Task: estimate the DFT-r2SCAN result for Y2Ti2O7 (C2/m).
Answer: average Bader charge of Y 2.27 e, average Bader charge of Ti 2.29 e and average Bader charge of O -1.30 e

Q: What does r2SCAN + spin-orbit coupling give for Na2ZnS2 (Ibam)?
A: The energy separation of the spin-split valence bands is 0.00 meV, the α (VB spin splitting) is 0.00 eV Å, the conduction-band spin splitting Δc is 0.00 meV and the conduction band spin splitting parameter αc is 0.00 eV Å.

Task: estimate the r2SCAN+rVV10 result for CuAu₂GeTe₄ (I4̄).
Answer: optical absorption per unit volume of a small spherical particle in water between 400 and 700 nm 13 μm²/μm³ and optical absorption per unit volume of a small spherical particle in water between 700 and 1350 nm 11 μm²/μm³

Q: What does r2SCAN+rVV10 shifted to the HSE06 gap give for KPbSb (P6₃mc)?
A: The calculated absorption onset relative to the band gap is 0.18 eV, the direct absorption edge (α = 10 μm⁻¹) is 1.53 eV, the direct-transition absorption coefficient α(589 nm) is 36 per μm and the ideal PCE at 0.5 μm absorber thickness (direct transitions only) is 17.9 %.

Task: estimate the DFT-r2SCAN result for EuBi₂S₄ (Pnma).
Answer: net magnetization 1.00 μ_B/atom

Q: What does DFT-r2SCAN give for Sc₂AlSn₂ (Immm)?
A: The density of states at the Fermi energy including spin-orbit interaction is 0.49 per eV per atom.

Task: estimate the DFT-r2SCAN result for Y3CBi (Cmmm).
Answer: density of states at the Fermi energy including spin-orbit interaction 0.49 per eV per atom

Task: estimate the DFT-r2SCAN result for Ti4Mn3Co (P4/mmm).
Answer: site-resolved magnetic moment (Co) -1.06 Bohr magnetons

Q: What does DFT-r2SCAN give for La₆N₂Se₃S (C2/m)?
A: The unscreened Drude plasma energy is 2.96 eV, the minimum unscreened ħω_p over polarizations is 2.20 eV, the lowest-energy plasmon is 1.94 eV, the transparency window width above the plasmon energy is 0.00 eV, the solar absorptance αs (opaque) is 57 % and the luminous transmittance of a 10 nm thick film is 83 %.

Q: What does DFT-r2SCAN give for Y₂FeNiC (P4/mmm)?
A: The modulus of the nickel nuclear quadrupole coupling e²Qq/h is 2.01 MHz, the highest ν_NQR(Ni) is 1.01 MHz, the EFG Vzz (C) is -2.41 ×10²¹ V/m² and the (Vxx − Vyy)/Vzz at the C site is 0.00.

Q: What does DFT-r2SCAN give for ScPd3Au3 (R-3)?
A: The modulus of the palladium nuclear quadrupole coupling e²Qq/h is 69.5 MHz and the highest ν_NQR(Pd) is 19.4 MHz.

Q: What does DFT-r2SCAN give for Zr₃NiIrPdAl₃ (P6̄)?
A: The avg. Im ε_inter for λ from 800 to 2500 nm is 33.